First-principles data

crystal, symmetry, case, theory, remark, result
"In-Ga-Zn oxide (amorphous, 5:1:3 metal atomic ratio)", -, "O vacancy holding one H (charge 0; as H on metal; the missing O was bonded to 2 In, 1 Ga and 1 Zn; nearest metals In at 2.0 Å, In at 2.0 Å, In at 2.6 Å, In at 3.3 Å and Ga at 3.5 Å)", r²SCAN, not checked against measurements; a learned potential made the glass; the structure isn't a minimum in HSE06; it may ionize in a larger cell; this form is never the stable one in HSE06, "rms width of the whole ESR spectrum from In, Ga and H hyperfine coupling 306.0 mT; overall ESR hyperfine broadening from In, Ga and H nuclei (standard deviation σ, single dominant nucleus excluded) 99.6 mT; spin PR (fraction of the ~170-atom supercell) 0.077"
pair of neutral Sn and Re atoms in vacuum, -, "lowest electronic state found, relative to the separate atoms", scalar-relativistic PBE0, not checked against measurements, pair interaction energy at an interatomic distance of 0.9 Å 454.5 eV; pair interaction energy at an interatomic distance of 1 Å 287.1 eV
C, Fd3̄m, "in shear on (001) along [100], other stresses relaxed", RPBE, the same calculation in r2SCAN missed its lab check; in r2SCAN an instability sets in before the peak, theoretical strength in shear τth (first local maximum of the Cauchy stress) 123.1 GPa
one Mg atom on a substrate-free 1T-HfS₂ single layer with an isolated S vacancy in the upper atomic plane of S, -, "where it lands from above, in a periodic sheet of 47 atoms", HSE06+rVV10 on r2SCAN+rVV10 geometries, the spin state depends on the k-mesh, "energy of the highest occupied state referenced to the atom-side vacuum level -4.72 eV; LUMO level, with the atom-side vacuum level as zero -4.45 eV"
an interstitial O2 molecule in amorphous In-Ga oxide (In:Ga = 1:1), -, "at a site beside a void where it rests at charge 0 as a triplet O2 molecule, with O bonded to no metal, and O bonded to no metal", DD-PBE0, "a learned potential made the glass; not checked against measurements, and a related check on crystals missed; one site in one model", (0/-2) CTL below the CBM 0.49 eV; (0/-1) CTL below the CBM 0.79 eV; (-1/-2) CTL below the CBM 0.18 eV
AbC AcB-stacked antiparallel bilayer ZrSe₂, -, "at -2% biaxial strain, sites lettered from the bottom, anions in capitals", r2SCAN+rVV10, not checked against measurements, van der Waals gap (distance between facing atomic planes) 3.163 Å; dipole potential step (upper vacuum relative to lower vacuum) 77.9 mV; interlayer C-mode frequency (rigid-layer approximation) 13.3 1/cm; rigid-layer LBM frequency 31.0 1/cm; site-averaged interlayer electrostatic potential difference φ_upper − φ_lower 66.4 mV; 2D electron density lost by the bottom layer to the top layer -1.85 ×10¹² cm⁻²
MnP-type PdSi, Pnma, -, RPBE, not checked against measurements, areal ballistic conductance for transport normal to the (001) plane 0.448 ×10¹⁵ S/m²; areal ballistic conductance for transport normal to the (100) plane 0.596 ×10¹⁵ S/m²; areal ballistic conductance for transport normal to the (010) plane 0.493 ×10¹⁵ S/m²; areal ballistic conductance for transport normal to the (110) plane 0.540 ×10¹⁵ S/m²; areal ballistic conductance for transport normal to the (101) plane 0.565 ×10¹⁵ S/m²; areal ballistic conductance for transport normal to the (011) plane 0.496 ×10¹⁵ S/m²
gas-phase dissociative ionization e⁻ + MoCp(allyl)(CO)2 → Mo(allyl)(CO)2 + Cp⁺ + 2 e⁻, -, -, ωB97M-V//ωB97X-D3(BJ), not checked against measurements; a ground state's spin is unsure, thermochemical threshold at 0 K 13.18 eV
gas-phase reaction SiH3I → SiH2 + HI, -, -, transition-state theory on r2SCAN-D4//PBE0-D3(BJ), not checked against measurements; the saddle lies below the separated products, log10 k∞ (s⁻¹) at 200 °C -18.1; log10 k∞ (s⁻¹) at 300 °C -11.9; log10 k∞ (s⁻¹) at 400 °C -7.7
pristine Ru(0001), -, "bis(cyclopentadienyl)ruthenium adsorbed on a full inhibitor layer of butanal (bound by butanal → C4H7O* + ½ H2; 3.8 per nm²), 1.57 nm² cell", rev-vdW-DF2//r2SCAN+rVV10, not checked against measurements, non-dissociative adsorption energy (negative if bound) -0.61 eV
reaction MoCp(CO)2(NO)* → MoCp(CO)2* + NO* on Mo(110) precovered with 1.7 (Cp) per nm², -, 1.75 nm² cell, RPBE//rev-vdW-DF2, "an adsorbed state may be short-lived; it may split as it lands; the barrier may be too high, as the path starts above the reactants' lowest state", "forward barrier Ea,fwd, referenced to the adsorbed reactant 0.71 eV"
Pt, Fm-3m, "free-standing 1.48 nm diameter [100] nanowire, 45 atoms per repeat, 300 K, current along the wire", RPBE on rescaled PBEsol geometries, not checked against measurements; the k-mesh may miscount a channel, "conductance in the ballistic limit 21.9 G₀; ballistic conductance per unit cross-sectional area 0.948 ×10¹⁵ S/m²; ballistic conductance per area normalized to the bulk value 0.461; conductivity ratio σ/σ_bulk assuming equal, constant relaxation times 0.198"
gaseous Ir(CO)(CNMe), -, name: carbonyl(methyl isocyanide)iridium, ωB97M-V//ωB97X-D3(BJ), "not checked against measurements; unsure, as CCSD(T) disagrees; includes a large, rough spin-orbit shift", vertical electron affinity (VEA) 0.15 eV
gaseous SiMe3(CH2tBu), -, name: trimethyl(neopentyl)silane, ωB97X-D3(BJ), -, ZPE 7.152 eV
Al(CH₃)Br₂* on Al-terminated Al₃Ta(110), -, -, rev-vdW-DF2, this method missed its lab check, "surface binding energy of the adsorbate, Eb (negative if bound) -2.09 eV; reaction energy to form it from solid aluminum and gaseous HBr, CH₄ and H₂ -3.60 eV"
gaseous CoCp⁻, -, "quartet, anion of: (cyclopentadienyl)cobalt", B2GP-PLYP-D3(BJ)//ωB97X-D3(BJ), "the doublet is spin-contaminated, so the true gap may differ much; a structure keeps a stray imaginary mode", electronic energy of the doublet relative to the quartet 0.28 eV
"Si(100)-2×1 surface saturated with H–Si–Si–OH dimers, all oriented the same way within a row", -, "O atom (in MoO2; bonded to Mo; one of 2 alike) of the adsorbed product of the step O-H* + O-MoO2Cl* → (O)2MoO2* + HCl (earlier: MoO2Cl2 binds at O-H and loses Cl as HCl), coverage 0.85 per nm²", r2SCAN ΔSCF on r2SCAN+rVV10 geometries, "its lab check passed, but had no case like this; the product may have lower forms; less sure, as electrons probably drifted into a level that the hole pulls down", O 1s XPS binding energy referred to the vacuum level of the surface before adsorption and calibrated to a single measured peak 535.15 eV
isolated slab with 8 metal-atom layers built from bulk P21/c HfO₂ in the (110) orientation, -, with 1 NH3 taken up on each face per 38 Å² cell, r2SCAN+rVV10, not checked against measurements, "interlayer relaxation between cation layers 1 and 2 relative to the bulk (numbered from the surface, averaged over both faces) -15.8 %; interlayer relaxation between cation layers 2 and 3 relative to the bulk (numbered from the surface, averaged over both faces) 6.9 %; interlayer relaxation between cation layers 3 and 4 relative to the bulk (numbered from the surface, averaged over both faces) -4.9 %; interlayer relaxation between cation layers 4 and 5 relative to the bulk (numbered from the surface, averaged over both faces) 2.8 %"
amorphous In-Ga-Zn oxide (In:Ga:Zn = 4:2:3), -, "O atom (bonded to 2 In, 1 Ga and 1 Zn at 1.84 to 2.43 Å), defect-free, quenched sample 6", LAK on r2SCAN geometries, such values missed their lab check; a learned potential made the glass, ¹⁷O quadrupolar coupling constant C_Q 2.92 MHz
transition state for MoF₆ + Si(NH₂)₄ → Mo(NHSi(NH₂)₃)F₅ + HF in the gas phase, -, singlet path; second reactant: a molecular model of an amino group; surface modeled: silicon nitride, ωB97X-D3(BJ), -, incipient H–F bond distance 1.06 Å; Mayer bond order of the forming H-F bond 0.65
gas-phase reaction SiH3(iBu) → SiH4 + Me2C=CH2, -, -, ωB97M-V//PBE0-D3(BJ), not checked against measurements, ΔH‡_298K for a single step 293.9 kJ/mol; one-step activation free energy at 298 K and 1 bar 301 kJ/mol; one-step activation free energy at 500 K and 1 bar 305 kJ/mol; one-step activation free energy at 700 K and 1 bar 309 kJ/mol
D8m Mo₅Si₃, -, r2SCAN structure, HSE06 + Boltzmann transport with a constant mean free path, the same calculation in r2SCAN missed its lab check, "low-field Hall coefficient R0 for H ∥ a at T = 295 K -2.04 ×10⁻¹⁰ m³/C; ordinary part of the weak-field Hall coefficient at 295 K for H//c (RH < 0 if electron-like) 2.22 ×10⁻¹⁰ m³/C; ordinary Hall coefficient R0 in the weak-field limit at 295 K, averaged over directions (negative for electron-like carriers) -0.621 ×10⁻¹⁰ m³/C"
amorphous In₂O₃, -, "In atom (bonded to 5 O and 1 H; to 6 O without the defect; 2.18 Å from the defect) at an O vacancy holding two H (charge 0; as two H on metals; the missing O was bonded to 4 In; nearest metals In at 2.0 Å, In at 2.2 Å, In at 2.3 Å, In at 2.6 Å and In at 3.7 Å)", r²SCAN, not checked against measurements; a learned potential made the glass; with the core hole its sign may differ, "initial-state In 1s core-level binding energy shift relative to the In average in the defect-free film 0.07 eV; ΔEB(In 1s, initial state) with respect to the same site in the defect-free cell 0.19 eV"
HfCl₄ on the fluorinated (111) surface of bixbyite Y₂O₃ carrying 3.1 bridging F atoms per nm², -, "coverage 0.52 per nm², intact", r2SCAN+rVV10, "not checked against measurements; partly dissociated, with a bond stretched by over 18%", "adsorption energy, negative when adsorption is favourable -3.21 eV"
"SiOₓ (amorphous, x = 1.5, cell formula Si₄₄O₆₆)", -, "reaction Si-Si + NH3 → Si-NH2 + H-Si of one molecule with one Si-Si bond, at one 2.29 Å bond picked as typical, with the attacked Si bonded to 2 O and 2 Si, and the leaving Si to 1 O and 3 Si at angles of 101°, 104° and 110° to the bond", PBE0-D3(BJ) on r2SCAN+rVV10 geometries, "barely checked against measurements; the glass is a bond-switching model; other bonds change too; probably about 0.2 eV too low, to judge by coupled cluster on molecules", TS energy (relative to the isolated molecule and bare glass) 2.79 eV; reaction barrier measured from the molecule's most stable state beside the bond 3.38 eV
"zb-GaN:Mg,Nb with Mg on 4.17% and Nb on 2.08% of cation sites", -, "stress-free, one quasi-random Ga45Mg2NbN48 cell", HSE06 on r2SCAN+rVV10 geometries, not checked against measurements, "highest occupied level relative to that of the wurtzite phase, aligned at the anions 0.24 eV; CBM relative to wurtzite CBM (aligned at the anions) -0.21 eV"
surface reaction cyclo[CH₂CH₂CH₂CHCH₂CH₂CHCH](ads) → cod(ads) + H(ads) on Cu(111), -, "cod: 1,5-cyclooctadiene", harmonic transition-state theory on optB88-vdW//rev-vdW-DF2, the same calculation in rev-vdW-DF2 missed its lab check on barriers, "decadic logarithm of the forward rate coefficient in s⁻¹ at 200 °C 6.6; decadic logarithm of the forward rate coefficient in s⁻¹ at 300 °C 7.8; decadic logarithm of the forward rate coefficient in s⁻¹ at 400 °C 8.7; log10 of the reverse rate coefficient in s⁻¹ per surface site at 300 °C, for unit coverages of the reacting species 4.9"
Al(NCO)₂⁻ formation through loss of neutral NCO in DEA to gaseous Al(NCO)₃, -, -, r2SCAN-D4//ωB97X-D3(BJ), not checked against measurements, thermochemical threshold at 0 K 2.99 eV
H₂* dissociation to 2 H* on CH₂CHCH₂/Rh(111) at a coverage of 2.0 CH₂CHCH₂/nm², -, 1.01 nm² cell, rev-vdW-DF2, -, "dTS(H–H) of the breaking bond 1.09 Å; imaginary frequency of the transition state (magnitude, rigid slab) 523 1/cm; Bader charge on the adsorbate in the transition state (net) -0.02 e"
"In-Ga-Zn oxide (amorphous, 5:1:6 metal atomic ratio)", -, "O atom (of a hydroxyl; neighbours In at 2.13 Å (which has 5 O), In at 2.21 Å (5 O), In at 2.47 Å (6 O); H at 1.006 Å; 1.01 Å from the defect) at an O vacancy holding two H (charge +2; as one H on metal and a hydroxyl; the missing O was bonded to 3 In; nearest metals In at 2.0 Å, In at 2.3 Å, In at 2.6 Å, In at 2.9 Å and In at 3.3 Å)", r²SCAN, "not checked against measurements; a learned potential made the glass; without the cell's charged background, about 0.2 eV higher per unit of positive charge; with the core hole its sign may differ", "initial-state O 1s core-level binding energy shift relative to the O average in the defect-free film 1.14 eV; ΔEB(O 1s, initial state) with respect to the same site in the defect-free cell 1.43 eV"
bare Ir(111) surface, -, "W atom (in Cl5W; bonded to 5 Cl, and to 3 Ir of the surface) of reacted WCl6 (split into Cl5W (on Ir) and Cl (on Ir)), coverage 0.98 per nm²", r2SCAN+rVV10, other products may be lower, min. W-Cl bond distance 2.33 Å; maximum W–Cl bond length 2.54 Å; d_min(W_ads–Ir_surf) 2.47 Å; maximum bond length r_max(W–Ir_surf) 2.74 Å; vertical distance above the highest heavy atom of the adsorbate-free surface 2.2 Å
ZnInGaO₄, R3m, "Fe substitutional on Zn, ordered model, charge +2, 4 unpaired electrons", r²SCAN, -, nearest-neighbor Fe–O distance 1.80 Å; Fe–O stretching force constant for the nearest O atom 13.0 eV/Å²; distance from Fe to each of its 2nd to 4th closest O neighbours 1.89 Å; k_stretch(Fe–O) for the 2nd–4th closest O atoms to Fe 7.5 eV/Å²; d(Fe–O) for the 5th nearest O atom 2.07 Å; Fe–O stretching force constant for the 5th nearest O atom 1.8 eV/Å²